With HISS, we obtain for SnInZn (space group F-43m, #216) a mean density of states in a window of roughly ±0.4 eV centred on EF of 0.369 states/eV per atom.

With vdW-DF-cx, we obtain for In_Mo (site 1 of 3) in Mo₅V₃N₈ (space group P-6m2, #187) (dopant: In, 20%) a mean density of states in a window of roughly ±0.4 eV centred on EF of 0.473 states/eV per atom, a spin polarization near the Fermi level of 8.78 %, a net magnetic moment of the simulation cell (spin only) of 0.889 μ_B and a maximum site-projected spin moment of 0.682 μ_B.

Calculations on TiHfSb (space group P4/nmm, #129) with HSE06 yield a mean density of states in a window of roughly ±0.4 eV centred on EF of 0.465 states/eV per atom.

With PBEsol, we obtain for Cu_Co (next to 12 Co) in PtCo₇ (space group Fm-3m, #225) (substituted fraction x = 1/28) a mean density of states in a window of roughly ±0.4 eV centred on EF of 1.137 states/eV per atom, a spin polarization near the Fermi level of -62.62 %, a net magnetic moment of the simulation cell (spin only) of 46.48 μ_B and a maximum site-projected spin moment of 1.797 μ_B.

Calculations on Hf_Ti (next to 12 Mo and 2 Ti) in Mo₁₃Ti₃ (space group Amm2, #38) (substituted fraction x = 1/6) with r²SCAN+rVV10 yield a mean density of states in a window of roughly ±0.4 eV centred on EF of 0.595 states/eV per atom.

Calculations on a neutral Si vacancy (site 5 of 7) in Ge2Si7C (space group R3m) (30-atom cell) with r2SCAN yield a mean density of states in a window of roughly ±0.4 eV centred on EF of 0.245 states/eV per atom.

Calculations on Ti3MoRh2 (space group P-3m1) with BEEF-vdW yield a mean density of states in a window of roughly ±0.4 eV centred on EF of 0.580 states/eV per atom.

Calculations on Nb_Ni in B2 AlNi (substituted fraction x = 1/16) with PBEsol yield a mean density of states in a window of roughly ±0.4 eV centred on EF of 0.523 states/eV per atom.

With r²SCAN+D3(BJ)-ATM, we obtain for Ga_B in CuTiB (space group Cmcm, #63) (substituted fraction x = 1/10) a mean density of states in a window of roughly ±0.4 eV centred on EF of 0.314 states/eV per atom.

With LDA, we obtain for a neutral As vacancy (site 2 of 3) in AlB3PAs3 (space group Pm) (32-atom cell) a mean density of states in a window of roughly ±0.4 eV centred on EF of 0.121 states/eV per atom.

Calculations on InAlRhIrFe₂Hf₂ (space group I2₁2₁2₁, #24) with TPSS yield a mean density of states in a window of roughly ±0.4 eV centred on EF of 0.291 states/eV per atom.

Calculations on Te_S (site 2 of 3) in Cu₃AsS₄ (space group Pmn2₁, #31) (substituted fraction x = 1/16) with PBEsol yield a mean density of states in a window of roughly ±0.4 eV centred on EF of 0.276 states/eV per atom.